- HfC (Fm-3m), Fe migration by the vacancy mechanism, on C's site, paired with a vacancy of C: optB86b-vdW on r2SCAN geometries (remark: not checked against measurements) solute-vacancy binding energy (positive if they attract) 0.26 eV
- Mo3Al (Pm-3n, #223), vacancy-assisted Li migration, Mo-site substitutional–vacancy pair, vacancy also on the Mo site: RPBE on r2SCAN geometries (remark: not checked against measurements) solute-vacancy binding energy (positive if they attract) 0.71 eV
- ZrSi2 (Cmcm), Re migration by the vacancy mechanism, on Zr's site, paired with a vacancy of Zr, axes c < a < b: r2SCAN meta-GGA (remark: not checked against measurements) solute-vacancy binding energy (positive if they attract) 0.41 eV
- rhodium aluminide (Pm-3m, #221), vacancy-assisted Pt migration, Rh-site substitutional–vacancy pair, vacancy also on the Rh site: optB86b-vdW on r2SCAN geometries (remark: not checked against measurements) solute-vacancy binding energy (positive if they attract) 0.28 eV
- tantalum(III) nitride (P-62m, #189), vacancy-assisted Ru migration, Ta-site substitutional–vacancy pair, vacancy also on the Ta site: RPBE on r2SCAN geometries (remark: not checked against measurements; may not be converged with the cell's size) solute-vacancy binding energy (positive if they attract) 0.01 eV
- RuTi (Pm-3m, #221), vacancy-assisted Ga migration, Ti-site substitutional–vacancy pair, vacancy also on the Ti site: r2SCAN meta-GGA (remark: not checked against measurements) solute-vacancy binding energy (positive if they attract) -0.14 eV
- WC (P-6m2), Be migration by the vacancy mechanism, on C's site, paired with a vacancy of C: PBEsol on r2SCAN geometries (remark: not checked against measurements) solute-vacancy binding energy (positive if they attract) 0.36 eV
- niobium diboride (P6/mmm, #191), vacancy-assisted Ag migration, Nb-site substitutional–vacancy pair, vacancy also on the Nb site: PBEsol on r2SCAN geometries (remark: not checked against measurements) solute-vacancy binding energy (positive if they attract) 0.05 eV